## SnHfS3 in Pnma, (010) surface, 5.5 Å film
DFT-LDA results
⟨d$_{NN}$⟩: 2.435 angstrom
extent of the slab's atomic coordinates along the surface normal: 5.903 angstrom
minimum atomic pair distance r$_{min}$: 2.339 angstrom

## GaAl$_{2}$AsSb$_{2}$ in Imm2, (100) surface, 4.2 Å thick layer
GGA-PBEsol results
⟨d$_{NN}$⟩: 2.490 angstrom
extent of the slab's atomic coordinates along the surface normal: 2.843 angstrom
minimum atomic pair distance r$_{min}$: 2.413 angstrom

## Ga$_{2}$AsSb in P3m1, (11$\bar{2}$0) surface, 6.3 Å thick layer
GGA-PBE results
⟨d$_{NN}$⟩: 2.524 angstrom
extent of the slab's atomic coordinates along the surface normal: 4.905 angstrom
minimum atomic pair distance r$_{min}$: 2.450 angstrom

## BaCO3 in Pnma, (001) surface, 17.8 Å film
DFT-LDA results
⟨d$_{NN}$⟩: 1.559 angstrom
extent of the slab's atomic coordinates along the surface normal: 16.03 angstrom
minimum atomic pair distance r$_{min}$: 1.273 angstrom

## HfSn$_{2}$S$_{5}$Se in Cm, nanosheet, 1L nanosheet
PBE+D3(BJ) results
⟨d$_{NN}$⟩: 2.569 angstrom
thickness t measured between outermost atomic centres: 3.115 angstrom
lattice constant a: 3.672 angstrom
b-axis length: 19.15 angstrom

## AlB$_{2}$N$_{2}$P in Imm2, (100) surface, 8.0 Å thick layer
GGA-PBEsol results
⟨d$_{NN}$⟩: 1.655 angstrom
extent of the slab's atomic coordinates along the surface normal: 7.641 angstrom
minimum atomic pair distance r$_{min}$: 1.505 angstrom

## InPbTe$_{2}$ in P4/mmm, (110) surface, 6.3 Å thick layer
GGA-PBEsol results
⟨d$_{NN}$⟩: 2.996 angstrom
extent of the slab's atomic coordinates along the surface normal: 3.506 angstrom
minimum atomic pair distance r$_{min}$: 2.942 angstrom

## rock-salt zirconium mononitride, (001) surface, 13.7 Å thick layer
r²SCAN results
⟨d$_{NN}$⟩: 2.238 angstrom
extent of the slab's atomic coordinates along the surface normal: 11.57 angstrom
minimum atomic pair distance r$_{min}$: 2.140 angstrom